formula, space group, system, functional, remark, result
the reaction Al(CH3)2Cl* → Al(CH3)Cl* + CH3* on Al-terminated RuAl(100) precovered with 1.9 dmbd per nm², -, "1.61 nm² cell, dmbd: 2,3-dimethylbutadiene", r²SCAN+rVV10//rev-vdW-DF2, the same calculation in rev-vdW-DF2 missed its lab check on clean surfaces' barriers, "forward barrier Ea,fwd, referenced to the adsorbed reactant 0.87 eV; transition-state energy referenced to the vapour-phase reactant -0.94 eV"
TiO₂ (titanium(IV) oxide), I4₁/amd, "anatase structure, in tension along [110], other stresses relaxed", RPBE, past the first instability in r2SCAN, true stress at 7.5% elongation 11.9 GPa; true stress at 10% elongation 15.7 GPa; true stress at 12.5% elongation 19.3 GPa; true stress at 15% elongation 22.6 GPa; true stress at 17.5% elongation 25.6 GPa; true stress at 20% elongation 28.4 GPa
Y adsorbed on free-standing monolayer 1T-PtSe₂, -, -, dielectric-dependent range-separated hybrid r²SCAN, a charge is only barely stable, stable defect charge q (EF = midgap) 0.00 e; highest stable charge state 2 e; minimum stable charge state -1 e
rutile SnO2, -, "Re-for-Sn substitution, N↑ − N↓ equivalent to 2 μB at q = +1 and 3 μB at q = 0", HISS + one-dimensional multiphonon theory with HSE06 coupling, "from an extrapolated curve; such values missed their lab check badly, and real capture can be far faster", "direct multiphonon-emission cross section for valence-band hole capture at 300 K, q = 0 2.5e-24 cm²"
MoN (molybdenum mononitride), Pnma, "point defect Brᵢ, another low site, Br takes a site of N and pushes that atom out, Br next to 6 Mo and 9 N, host N displaced off the lattice sites, 0.12 Å from the nearest ideal N site", r2SCAN meta-GGA, "rough, from a coarse k-mesh", relaxation volume ΔV_rel 24.6 Å³
monoclinic HfO2, P21/c, "N on O's site next to Sc on Hf's site, charge -1, spin 1/2, on the O site with 4 Hf at a mean 2.20 Å, about C1 symmetry, nucleus: O with 4 Hf at 2.12 to 2.29 Å, 2.61 Å from the atom with the most spin", DD-PBE0 on HSE06 geometries, this charge is never the stable one, isotropic ¹⁷O HFCC -10.5 MHz; A_dip(¹⁷O) (A∥ = A_iso + 2A_dip) -4.35 MHz; atomic spin population (Voronoi partitioning) 0.024 electrons
short-circuited W(110)/Hf₀.₅Zr₀.₅O₂(001)/W(110) capacitor with a polar Pca2_1 film, -, "8 cation planes thick, ordered alloy, bcc W strained to fit the film, abrupt single-domain model, polarization counted from cubic fluorite, with Mo in place of all the outermost cations and 1 O added for each outermost cation at its top interface, polarized away from the top interface", LDA on r²SCAN+rVV10 geometries, the same calculation in HSE06 missed its lab check; sensitive to spin, Schottky barrier for electrons ΦBn (P away from the contact) 1.86 eV; φBn at the interface where P points from the film into the electrode 1.68 eV; Schottky barrier for holes ΦBp (P away from the contact) 2.16 eV; φBp at the interface where P points from the film into the electrode 2.33 eV
single nickel atom adsorbed on a suspended GaTe monolayer, -, -, HSE06 hybrid DFT, a further charge may be stable, stable defect charge q (EF = midgap) 0.00 e; highest stable charge state 1 e; minimum stable charge state 0.00 e
"SiO₂(101) (α-cristobalite, 4.9 single silanols/nm²)", -, "band of the antisymmetric deformation of CH3 bonded to N (12 modes per cell) at the reacting site after the step O-H* + Mo(NMe2)4 → O-Mo(NMe2)3* + HNMe2, 1.6 nm² cell", r²SCAN+rVV10, not checked against measurements; the product may have lower forms, infrared intensity per cell for polarization perpendicular to the surface 25 km/mol
O₂_i molecule in a-In-Ga-Zn-O at an In:Ga:Zn atomic ratio of 1:2:1, -, mean over sites beside voids, HISS + transition-state theory with r²SCAN prefactors, a learned potential made the glass; not checked against measurements; it may sooner change its charge at most sites; a lower hop is often missed; one hop doesn't show how mobile it is, "log10 of the lowest-barrier hop's rate per second, charge 0, O₂ moving to another site, at 100 °C -15.0; log10 of the lowest-barrier hop's rate per second, charge 0, O₂ moving to another site, at 250 °C -7.2; log10 of the lowest-barrier hop's rate per second, charge 0, O₂ moving to another site, at 400 °C -2.8"
vapor-phase ligand metathesis of WO₂Cl₂ with SiH₂Cl₂ giving WH(O)₂Cl and SiHCl₃, -, -, PW6B95-D3(BJ)//ωB97X-D3(BJ), not checked against measurements, molar reaction enthalpy ΔrH at T = 298 K 36.6 kJ/mol
amorphous Ga-Zn-O with Ga:Zn = 2:1, -, "Zn atom (bonded to 5 O; to 4 O without the defect; 3.81 Å from the defect) at an O vacancy holding one H (charge -1; as H on metal; the missing O was bonded to 2 Ga and 1 Zn; nearest metals Ga at 1.8 Å, Ga at 1.9 Å, Ga at 3.1 Å, Ga at 3.1 Å and Zn at 3.3 Å)", LAK on r²SCAN geometries, such values missed their lab check; a learned potential made the glass; metals trap two of the electrons, ⁶⁷Zn quadrupolar coupling constant C_Q -28.6 MHz
cubic BN (F-43m) with Ge on 3.12% of the B sites (2.7×10²¹ cm⁻³), -, "periodic array of neutral dopants, at the undoped r2SCAN lattice, no spin-orbit coupling", TASK on r²SCAN geometries, not checked against measurements, EF − EC 0.781 eV
otherwise clean Si(001)-(2×1) with rebonded SB step edges, -, "reaction PH2* → PH* + H* (decomposition of an adsorbed fragment; the group's H moves to a surface Si atom that is three or more bonds from its site, and its P atom bonds to a surface Si atom that is bonded to its site) at two neighbouring rebonded atoms at a step's foot (Si-PH2 and Si-H), 4.73 nm² cell", transition-state theory on r²SCAN+rVV10, "this method missed its lab check on barriers; a bare dimer is flat rather than buckled in some state; a spin crossing wasn't calculated; the steps were kept buckled, though a level form with spins is lower in some methods", "decadic logarithm of the kinetic constant for passing over the barrier, k in s⁻¹, at 400 °C 4.7; decadic logarithm of the kinetic constant for passing over the barrier, k in s⁻¹, at 600 °C 6.6; decadic logarithm of the kinetic constant for passing over the barrier, k in s⁻¹, at 800 °C 7.8; decadic logarithm of the kinetic constant for passing over the barrier, k in s⁻¹, at 1000 °C 8.6"
SiO₂ on 4H-SiC(0001) and (000-1), -, "C dangling bond (backed by three Si, a C adatom over a second-layer C) with N in place of the C (charge +2; 0.1 Å into the 4H-SiC from the interface at the Si face (0001) of 4H-SiC; nearest its centre are N at 0.0 Å, C at 1.6 Å and Si at 1.9 Å) in a stack", PBEsol on HSE06 geometries, atoms' shifts narrowly missed their lab check; one small model of the interface, "change in Si 2p binding energy on introducing the defect (initial-state model, 2-atom average at 3.6 Å from the defect centre) 1.00 eV; change in initial-state O 1s binding energy caused by the defect at one atom 3.7 Å from its centre 0.86 eV; change in initial-state Si 2p binding energy caused by the defect at one atom 3.7 Å from its centre 0.96 eV"
"Ge(111), with one H on each top Ge atom", -, "etch step (*Ge)SiH2Cl + HF(g) + H2O(g) → *GeH + H2O(g) + SiH2ClF(g) (HF breaking the last Si-Ge back bond, with H2O as the proton's relay), 1.25 nm² cell", r²SCAN+rVV10, this method missed its lab check on barriers, barrier height ΔE‡ above the adsorbed pre-reaction complex 0.87 eV; transition-state energy relative to the separated reactants 0.05 eV; reverse barrier from the adsorbed products 1.45 eV
reaction MoH(Cp)* → Mo(Cp)* + H* on Mo/Si-terminated tetragonal MoSi2(110), -, -, optB88-vdW//rev-vdW-DF2, the same calculation in rev-vdW-DF2 missed its lab check; the top lies below the separated reactants or products, "forward barrier Ea,fwd, referenced to the adsorbed reactant 0.71 eV"
ordered Hf₀.₅Zr₀.₅O₂, Pc, "(V_{O}–V_{Zr}) defect complex, on the O site with 2 Hf + 2 Zr neighbours at a mean 2.19 Å, net spin 0 μB at charge +2 and 1 μB at charge +1, in a metastable form at charge +1", HSE06 hybrid DFT, "a lower electronic state was found; one vibration describes it poorly; the host also self-traps holes; such barriers missed their lab check, and real ones can be far lower", "hole capture barrier Eb (classical, CCD, initial charge state q = +1) 0.57 eV"
splitting of chemisorbed NiHCl into adsorbed NiCl and a hydrogen adatom on Al-terminated Ni₂Al₃(101̄1), -, -, rev-vdW-DF2, -, "Ni-H separation at the saddle point for the dissociating bond 2.91 Å; ν_imag of the transition state (magnitude, slab frozen) 256 1/cm; net Bader charge of the adsorbate at the transition state -2.92 e; zero-point energy contribution to the forward activation barrier -0.06 eV"
bare Mo(110), -, "band of the C-C stretch of CH bonded to two C, Mo and Pt (mixed with the bend of CH bonded to two C and three Mo; skeletal bend at CH bonded to two C and three Mo; the lower in wavenumber of 2 such; one mode per cell) at the reacting site after the step Pt(MeCp)Me3 → Pt(MeCp)Me2* + Me*, 1.1 nm² cell", DFT (PBEsol), "other bonds also changed, which the equation doesn't show; the product may have lower forms", ⟨d⟩ of the stretching bonds 1.570 Å
Ga/La co-doped rocksalt AlN with 12.5% Ga and 12.5% La on the cation sites, -, "stress-free, one quasi-random Al36Ga6La6N48 cell", DFT (PBEsol), not checked against measurements, lattice parameter a 4.320 Å
amorphous indium gallium zinc oxide with an atomic ratio of In:Ga:Zn = 1:4:1, -, "O atom (neighbours Ga at 1.86 Å (which has 4 O), Ga at 1.92 Å (5 O), In at 2.09 Å (5 O)), defect-free, quenched sample 2, 1 eV broadening, energy scale calibrated to ZnO's measured peak", r²SCAN with a full core hole, not checked against measurements; a learned potential made the glass, "σ_peak (O K-edge absorption, 1st of 2 peaks) 0.79 Mb; X-ray absorption cross-section σ at the 2nd of 2 O K-edge peaks 1.14 Mb"
CdTe (cadmium(II) telluride), F4̄3m, "in tension along [210], other stresses relaxed", RPBE, -, true stress at 15% elongation 3.93 GPa; true stress at 17.5% elongation 4.32 GPa; true stress at 20% elongation 4.60 GPa; true stress at 22.5% elongation 4.78 GPa; true stress at 25% elongation 4.88 GPa; true stress at 27.5% elongation 4.91 GPa
gaseous GeMe3(NH2), -, name: aminotrimethylgermane, binary-encounter-Bethe (BEB) theory on G0W0 levels//ωB97X-D3(BJ), not checked against measurements, total electron-impact ionization cross section at 10 eV 0.0889 Å²; total electron-impact ionization cross section at 12 eV 0.655 Å²; total electron-impact ionization cross section at 15 eV 2.28 Å²; total electron-impact ionization cross section at 20 eV 6.15 Å²; total electron-impact ionization cross section at 30 eV 11.5 Å²; total electron-impact ionization cross section at 50 eV 15.6 Å²
wurtzite GaN, P63mc, "interstitial Ru, charge +1, spin 1/2, about Cs symmetry, nucleus: N with 4 Ga at 1.90 to 2.07 Å and 1 Ru at 2.33 Å, 2.33 Å from the atom with the most spin", r²SCAN on HSE06 geometries, this charge is never the stable one; in a test radical the isotropic part was over 25% off the all-electron value, isotropic part of the nitrogen-14 hyperfine tensor 50.4 MHz; axial part b of the ¹⁴N hyperfine interaction (A∥ = a_iso + 2b) 3.60 MHz
Cu(P(CH3)3)(acac) adsorbed on Al-terminated θ-CuAl2(001) precovered with 8.2 O per nm², -, "1.83 nm² cell, acac: acetylacetonate", RPBE//rev-vdW-DF2, the same calculation in rev-vdW-DF2 missed its lab check on clean surfaces; the surface itself rearranges; the layer rearranges into a lower form than its reference; it may split as it lands; the search may have missed a lower arrangement of the layer, adsorption energy E_ads (negative = bound) -1.14 eV
a 5-atom W cluster on bare monoclinic WO3(001), -, "lowest form found, unreacted with the surface", DFT (PBEsol), the same calculation in r2SCAN+rVV10 missed its lab check; may include a change of the surface itself, energy per atom above the bulk-metal reference 2.07 eV; cluster binding energy per atom with respect to atoms in vacuum (> 0 if bound) 7.07 eV
"hydroxylated bixbyite Y2O3(111), with 3.1 bridging OH per nm²", -, "etch step *Y + *OH + HF(g) + HF(g) → *Y-F + HF(g) + H2O(g) (HF turning OH into H2O, with a second HF as the proton's relay), 1.94 nm² cell", HSE06-D3(BJ)//r²SCAN+rVV10, not checked against measurements; a barrierless path may exist; a higher saddle may lie on the way; the saddle covers only a later part of the step; the saddle may be that of another motion, "activation barrier relative to the initial state 0.13 eV; transition-state energy relative to the separated reactants -2.41 eV; Ea,overall (largest rise from any state to a later one, incl. desorption) 1.94 eV"
the reaction NH3* → NH2* + H* on Ir(111) precovered with 1.2 (Cp) per nm², -, 1.61 nm² cell, rev-vdW-DF2, not checked against measurements, "energy change of the surface reaction, each species adsorbed on its own 0.25 eV"
adsorbate-free InP(111)A in its (2×2) phase, -, "neutral Ga atom on In's site, 1.80 nm² cell", rev-vdW-DF2//r²SCAN+rVV10, r2SCAN+rVV10 missed its lab check, segregation energy E(top atomic layer) − E(atomic layer 5) 0.07 eV; segregation energy from the fifth to the third atomic layer (negative if favorable) -0.02 eV
two-HF pathway for Si–N cleavage in the Si(CH₃)(NH₂)₂-NHSiH₃ model of SiCN in aqueous solution, -, "3 further explicit waters, etchant at 1 mol/L, its parts already together, associative path", PBE0-D3(BJ)/SMD//B3LYP-D4, "this method missed its lab check; in ωB97M-V/SMD it lies below a neighboring minimum, so is no barrier from that side", Gibbs free energy change at 25 °C from the separated reactants to transition state 1 (Si-F bond-forming step) 5.2 kJ/mol; Gibbs free energy of TS2 (2 H transfers) relative to the separated reactants at 25 °C -39.5 kJ/mol
amorphous In-Ga-Zn oxide (In:Ga:Zn = 2:1:3), -, "O atom (neighbours Zn at 1.83 Å (which has 4 O), Zn at 1.87 Å (4 O), In at 2.08 Å (5 O)), defect-free, quenched sample 7, 1 eV broadening, energy scale calibrated to ZnO's measured peak", r²SCAN with half a core hole, not checked against measurements; a learned potential made the glass, "σ_peak (O K-edge absorption, 1st of 4 peaks) 0.82 Mb; X-ray absorption cross-section σ at the 2nd of 4 O K-edge peaks 1.05 Mb; O K-edge absorption cross section at the 3rd of 4 peaks 0.78 Mb; σ_peak (O K-edge, peak 4 of 4) 0.56 Mb"